Zn_Nb defect 3.3 Å beneath the Si-terminated (10-12) surface of NbSi2 by rev-vdW-DF2 => z(Zn) − z(top atoms of clean surface) -3.40 angstrom, deviation of the zinc atom from the regular lattice position 0.13 angstrom, minimum Zn–Si interatomic distance 2.53 angstrom, AIM atomic charge q_Zn 0.19 e, largest host-lattice atomic displacement u_max 0.21 angstrom
Zn_Mo defect 4.1 Å beneath the Si-terminated (110) surface of Mo3Si by rev-vdW-DF2 => z(Zn) − z(top atoms of clean surface) -4.09 angstrom, deviation of the zinc atom from the regular lattice position 0.04 angstrom, minimum Zn–Mo interatomic distance 2.49 angstrom, minimum Zn–Si interatomic distance 2.69 angstrom, AIM atomic charge q_Zn 0.11 e, largest host-lattice atomic displacement u_max 0.04 angstrom
Zn in place of one Pd atom 2.3 Å below the Pd(111) surface by rev-vdW-DF2 => z(Zn) − z(top atoms of clean surface) -2.22 angstrom, deviation of the zinc atom from the regular lattice position 0.04 angstrom, minimum Zn–Pd interatomic distance 2.70 angstrom, AIM atomic charge q_Zn 0.57 e, largest host-lattice atomic displacement u_max 0.04 angstrom
substitutional Zn impurity at a lattice site 5.2 Å beneath the (110) surface of Rh by rev-vdW-DF2 => z(Zn) − z(top atoms of clean surface) -5.27 angstrom, deviation of the zinc atom from the regular lattice position 0.04 angstrom, minimum Zn–Rh interatomic distance 2.65 angstrom, AIM atomic charge q_Zn 0.46 e, largest host-lattice atomic displacement u_max 0.03 angstrom